First-principles data

| compound | space group | theory | shear modulus [GPa] | Young's modulus [GPa] | Poisson ratio | density [g/cm³] | hydrostatic bulk modulus [GPa] | universal anisotropy index |
|---|---|---|---|---|---|---|---|---|
| Zn<sub>2</sub>Co<sub>3</sub>Ge<sub>2</sub> | R-3m | DFT-r2SCAN | 71.5 | 185 | 0.30 | 8.50 | 149 | 0.24 |
| Bi<sub>6</sub>Ca<sub>4</sub>O<sub>13</sub> | Amm2 | DFT-r2SCAN | 29.0 | 75.6 | 0.30 | 7.19 | 62.5 | 0.89 |
| ScO | Pmmn | DFT-r2SCAN | 59.1 | 155 | 0.31 | 3.52 | 135 | 0.37 |
| InMg<sub>2</sub>Ca<sub>3</sub> | Cmmm | DFT-r2SCAN | 18.5 | 46.0 | 0.24 | 2.62 | 29.9 | 3.4 |
| Zn<sub>7</sub>MgO<sub>8</sub> | P3m1 | DFT-r2SCAN | 43.0 | 117 | 0.37 | 5.36 | 147 | 0.05 |
| Al<sub>7</sub>Au<sub>2</sub>Mg<sub>3</sub> | R-3m | DFT-r2SCAN | 28.5 | 76.5 | 0.34 | 4.98 | 78.8 | 0.84 |
| Ga<sub>4</sub>Te<sub>3</sub> | Pnnm | r2SCAN+rVV10 | 25.7 | 61.8 | 0.20 | 5.95 | 32.3 | 1.4 |
| Cu2MgSiTeSe3 | Cm | DFT-r2SCAN | 25.2 | 66.4 | 0.32 | 4.85 | 61.7 | 0.82 |